Simulation summary

- tetragonal Ni2ZrP2 in I4/mmm, (100) plane strained biaxially by -1%: DFT (r2SCAN) mean atomic volume 13 Å^3/atom
- Hg2SeTe in I-42d: PET-OMat-S (machine-learned potential) mean atomic volume 34 Å^3/atom
- tetragonal Al2GaInSb4 in P-4m2: PET-OMAD-S+D3(BJ) (machine-learned potential) mean atomic volume 29 Å^3/atom
- trigonal TiCrSi3C5 in P3m1: DFT (r2SCAN) mean atomic volume 11 Å^3/atom
- orthorhombic TaYN2O in Ima2: r2SCAN-L mean atomic volume 12 Å^3/atom
- monoclinic CdAg2SiS3Se in Cm: MACE-MPA-0 (machine-learned potential) mean atomic volume 24 Å^3/atom
- triclinic Ni10MoV in P-1: MACE-MPA-0 (machine-learned potential) mean atomic volume 11 Å^3/atom
- tetragonal ZnMg6O7 in I4/mmm: PET-OMAD-S (machine-learned potential) mean atomic volume 9 Å^3/atom
- cubic ScGd3O in Pm-3m, at 6 GPa: AM05+U (remark: not the ground state) mean atomic volume 21 Å^3/atom
- hexagonal SnSc4C2Se in P-6m2: r2SCAN+SOC mean atomic volume 17 Å^3/atom
- trirutile Bi2MgO6: hybrid DFT (HSE06) mean atomic volume 13 Å^3/atom
- rhombohedral IrRu3Sc2 in R-3m: hybrid DFT (HSE06) mean atomic volume 16 Å^3/atom